Calculated properties

Task: estimate the r2SCAN on r2SCAN+rVV10 geometries result for a surface Al atom (bonded to 3 O, and to I of the adsorbate; 0.4 Å above the adsorbate-free surface's top heavy atom; one of 3 alike) beside intact adsorbed TiI4 on bare (0001) surface of α-Al$_2$O$_3$ (coverage 0.73 per nm²) (remark: partly dissociated, with a bond stretched by over 18%; at best metastable, as a reacted form is lower).
Answer: Bader charge on Al in the ground state 2.43 e, Bader charge on Al in the core-hole state, including the charge of the hole 2.62 e and range of initial-state Al 2p3/2 core-level shifts among like atoms (max − min) 0.16 eV